Computed values

Calculations on GdZnSi in #187 with r2SCAN+rVV10 yield a B_0 of 92 GPa.

Calculations on ZrAu3 in #59 with DFT-PBEsol yield a B_0 of 171 GPa.

Calculations on CoPtO2 in R-3m with DFT-r2SCAN yield a B_0 of 264 GPa.

Calculations on Ba2GaGeP in #11 with DFT-r2SCAN yield a B_0 of 28 GPa.

Calculations on AgPb15Te24 in #1 with r2SCAN+rVV10 yield a B_0 of 33 GPa.

Calculations on Mn10Sn3Ge3 in P-62m with DFT-r2SCAN yield a B_0 of 51 GPa.

Calculations on NpTi2O6 in #12 with r2SCAN+U yield a B_0 of 164 GPa.

With r2SCAN+rVV10, we obtain for CrB-type NiB a B_0 of 284 GPa.

Calculations on NaInTe2 in I-42d with DFT-r2SCAN yield a B_0 of 21 GPa.

With DFT-r2SCAN, we obtain for Sc3Se4 in I4/mmm a B_0 of 74 GPa.

Calculations on Ta11NbN12 in #155 with DFT-r2SCAN yield a B_0 of 359 GPa.

Calculations on Y7Rh2Te2 in Imm2 with DFT-r2SCAN yield a B_0 of 65 GPa.